Calculated properties

DFT (r2SCAN) gives ordered Li₂AuIn₀.₅Al₀.₅ (No. 115) a ρ × λ (worst axis) of 10.9 ×10⁻¹⁶ Ω m².

DFT (r2SCAN) gives Sr5PtIn2 (Pbam) a ρ × λ (worst axis) of 79.2 ×10⁻¹⁶ Ω m² and a charge-current spin polarization Pj of 15 %.

r2SCAN+rVV10 gives Sc4Te5Se (C2/m) a ρ × λ (worst axis) of 124 ×10⁻¹⁶ Ω m².

DFT (r2SCAN) predicts that HfV4Mn5 (P4/mmm) has a ρ × λ (worst axis) of 38.2 ×10⁻¹⁶ Ω m² and a charge-current spin polarization Pj of 51 %.

r2SCAN+rVV10 gives Cs₂CrSe₃ (No. 63) a ρ × λ (worst axis) of 328 ×10⁻¹⁶ Ω m² and a charge-current spin polarization Pj of 100 %.

DFT (r2SCAN) gives Sc4CoIn3 (P4/mmm) a ρ × λ (worst axis) of 46.7 ×10⁻¹⁶ Ω m² and a charge-current spin polarization Pj of 42 %.

DFT (r2SCAN) predicts that Ba2PtCuZn6 (R-3m) has a ρ × λ (worst axis) of 24.2 ×10⁻¹⁶ Ω m².

r2SCAN+rVV10 predicts that La₅Au₂O₂ (No. 69) has a ρ × λ (worst axis) of 72.1 ×10⁻¹⁶ Ω m² and a charge-current spin polarization Pj of -19 %.

DFT (r2SCAN) gives MgCuGa (No. 62) a ρ × λ (worst axis) of 17.0 ×10⁻¹⁶ Ω m².

r2SCAN+rVV10 predicts that BiCrSe2 (P21/m) has a ρ × λ (worst axis) of 574 ×10⁻¹⁶ Ω m².

DFT (r2SCAN) predicts that TiPtCu (No. 63) has a ρ × λ (worst axis) of 31.0 ×10⁻¹⁶ Ω m².

DFT (r2SCAN) predicts that Nb2MnPd (P4/mmm) has a ρ × λ (worst axis) of 56.8 ×10⁻¹⁶ Ω m².

DFT (r2SCAN) predicts that Mo₃Mn₃B₄ (No. 38) has a ρ × λ (worst axis) of 31.1 ×10⁻¹⁶ Ω m².

DFT (r2SCAN) predicts that Pd₂Pt₄In₂B (No. 139) has a ρ × λ (worst axis) of 22.4 ×10⁻¹⁶ Ω m².

DFT (r2SCAN) predicts that SrLaMg₂ (No. 123) has a ρ × λ (worst axis) of 48.4 ×10⁻¹⁶ Ω m².

DFT (r2SCAN) gives RuRh₄ (No. 87) a ρ × λ (worst axis) of 4.39 ×10⁻¹⁶ Ω m².